Calculated properties

r2SCAN+rVV10 run on Cs2AgAuI4 [Cm] finished: density = 5.32 g/cm³, energy above competing phases = 66 meV/atom, cohesive energy = 2.73 eV/atom
r²SCAN run on Hf2NS [P63/mmc] finished: formation energy = -1.6 eV/atom
HSE06 run on orthorhombic LaGaO3 finished: electronic permittivity = 4.35, lowest optical vibration = 78 cm⁻¹, top vibration frequency = 709 cm⁻¹
DD-r2SCANH with spin-orbit coupling run on BaMgHF3 [Cmc21] finished: excess of the least direct gap over the band gap by DD-r2SCANH = 0.08 eV